Compound, Symmetry, System, Functional, Remark, Result
the aqueous cleavage of the Si-O bond of Si(OSiH3)(OH)2-OH (a cluster model of SiO2) by HF with H3O⁺, -, "3 further explicit waters, etchant at 1 mol/L, its parts already together, associative path", PBE0-D3(BJ)/SMD//B3LYP-D4, this method missed its lab check, "Gibbs free energy of the reactant complex relative to the separated reactants at 25 °C 23.0 kJ mol⁻¹; ΔG_TS1 vs. isolated reactants (Si–F bond making plus 3 H transfers, T = 25 °C) 67.8 kJ mol⁻¹; Gibbs free energy of the intermediate (adduct) relative to the separated reactants at 25 °C 22.2 kJ mol⁻¹; G_rel(TS2) at 25 °C (Si–O bond rupture, isolated reactants = 0) 31.9 kJ mol⁻¹; ΔG(separated reactants → product complex) at 25 °C -9.1 kJ mol⁻¹"
bare W(110) surface, -, "tetrakis(dimethylamido)titanium adsorbed, simulation cell cross-section 1.13 nm²", transition-state theory on r²SCAN+rVV10, -, activation energy for molecular desorption from the Arrhenius equation at 250 °C 3.81 eV; log10(A_des / s⁻¹) for molecular desorption at 250 °C 24.0; common logarithm of k_des in s⁻¹ for the molecularly adsorbed species leaving intact at 150 °C -21.5; common logarithm of k_des in s⁻¹ for the molecularly adsorbed species leaving intact at 250 °C -12.7; common logarithm of k_des in s⁻¹ for the molecularly adsorbed species leaving intact at 350 °C -6.9; common logarithm of k_des in s⁻¹ for the molecularly adsorbed species leaving intact at 450 °C -2.6
a-In-Zn-O (cation ratio In:Zn = 1:5), -, "O atom (neighbours Zn at 2.00 Å (which has 4 O), Zn at 2.00 Å (3 O), Zn at 2.03 Å (4 O), In at 2.19 Å (6 O); 2.61 Å from the defect) at interstitial H (charge -1; as H on metal; nearest metals Zn at 1.7 Å, Zn at 1.7 Å, In at 2.7 Å, In at 3.0 Å and Zn at 3.0 Å)", HSE06 ΔSCF on r²SCAN geometries, "not checked against measurements; a learned potential made the glass; usually not the lowest form at this charge; without the cell's charged background, about 0.2 eV higher per unit of positive charge", O 1s XPS binding energy shift vs. the mean over O atoms in the defect-free film -0.26 eV
orthorhombic hafnium zirconate (HfZrO4), "Cmmm, No. 65", "Sb_{Zr} defect, each chemical potential set to the energy per atom of the pure element", rev-vdW-DF2 with HSE06 band edges, not checked against measurements, "defect formation energy at mid-gap 6.49 eV; energetically most favorable charge state, Fermi level halfway between VBM and CBM 1 e"
amorphous phosphosilicate with a 1:8 phosphorus-to-silicon atom ratio (represented by Si32P4O74), -, "reaction P-O + HCl → P-Cl + H-O of one molecule with one P-O bond, at one P–O–Si linkage of 143° chosen for a low-energy product, scissile bond 1.58 Å, 4 O around the attacked P, 1 P and 1 Si around the leaving O", transition-state theory on r²SCAN+rVV10, "not checked against measurements; the glass is a bond-switching model; rough, as the saddle's unstable mode wasn't resolved; no tunnelling or back reaction", pre-exponential factor including the ZPE term at 900 °C (log10 of the value in s⁻¹) 12.7
"near-interface V_O, monoclinic HfO2(001) on amorphous SiO2", -, "distance to interface 1 = 1.5 Å, in m-HfO2", HISS, one site in one model; shallow levels aren't counted, q_stable at EF = E_VBM of monoclinic HfO2 2 e; stable charge with the Fermi level at the CBM of monoclinic HfO2 -1 e
α-cristobalite SiO2(101) with 4.9 Q³ silanols/nm², -, "O atom (in C4H10AlO4; bonded to C and O) of the adsorbed product of the step O-AlMe(OiPr)* + O3 → O-AlMe(OCMe2-OOOH)* (earlier: AlMe2(OiPr) monomer binds at O-H and loses Me as CH4), θ = 0.61 nm⁻²", r²SCAN ΔSCF on r²SCAN+rVV10 geometries, "its lab check passed, but had no case like this; the product may have lower forms", "binding energy Eb of the oxygen 1s level with respect to the vacuum level of the surface without adsorbates (calibrated to one measured line) 538.69 eV; O 1s binding energy shift relative to the substrate peak 0.72 eV; O 1s CLS in the initial-state approximation, relative to the substrate peak 1.25 eV; relaxation contribution to the O 1s chemical shift with respect to the substrate peak -0.53 eV"
gaseous Ta(OMe)5, -, name: pentamethoxotantalum, binary-encounter-Bethe (BEB) theory on Hartree-Fock orbitals with an ωB97M-V threshold, not checked against measurements; Hartree-Fock's electronic state may differ from DFT's, electron-impact total ionization cross section (TICS) at 10 eV 0.0576 Å²; electron-impact total ionization cross section (TICS) at 12 eV 0.496 Å²; electron-impact total ionization cross section (TICS) at 15 eV 2.35 Å²; electron-impact total ionization cross section (TICS) at 20 eV 6.94 Å²; electron-impact total ionization cross section (TICS) at 30 eV 15.0 Å²; electron-impact total ionization cross section (TICS) at 50 eV 22.6 Å²
amorphous Si3N4 with 4.3 NH2 and 4.3 NH per nm², -, "reaction MoF6 → MoF5* + F* at a full inhibitor layer of acetic acid (bound by AcOH + NH2* → C2H3O2* + NH3; 4.3 per nm²), 1.16 nm² cell", HSE06-D3(BJ)//r²SCAN+rVV10, not checked against measurements; its edge-sharing tetrahedra may be unusually reactive; one patch of a glass that a learned potential made; the slab has a lower form, E(adsorbed products) − E(separated reactants) -0.95 eV
reaction [Cd(NH2OH)(H2O)5]²⁺ ⇌ [Cd(NH2OH)(OH)(H2O)4]⁺ + H⁺ in aqueous solution, -, "ligand, in any protonation state: hydroxylamine", LC-ωPBE-D3(BJ)/SMD//B3LYP-D4 with no outer waters and a literature proton hydration energy, the same calculation in ωB97M-V/SMD missed its lab check; the method's mean absolute error on like measurements is 4.1 log units, pK_a at 25 °C 8.8
alpha-Al2O3, R-3c, "Y on Al's site, charge +1, spin 1/2, about C1 symmetry, nucleus: Al with 6 O at 1.84 to 1.98 Å, 1.88 Å from the atom with the most spin", hybrid DFT (HSE06), -, ²⁷Al CQ -1.78 MHz; electric field gradient asymmetry parameter 0.38; spin density integrated over the atom's Voronoi cell -0.007 electrons; atomic s spin population ρs (PAW sphere) -0.002 electrons; PAW-sphere p spin population of the atom -0.004 electrons; d-orbital spin population in the atom's PAW sphere -0.001 electrons
the aqueous half-reaction [Ir(OH)5(H2O)]⁻ + H⁺ + e⁻ ⇌ [Ir(OH)4(H2O)2]⁻, -, -, LC-ωPBE-D3(BJ)/SMD//B3LYP-D4 with no outer waters, the same calculation in ωB97M-V/SMD missed its lab check; the method's mean absolute error on like measurements is 0.44 V, standard redox potential (vs. SHE) 0.26 V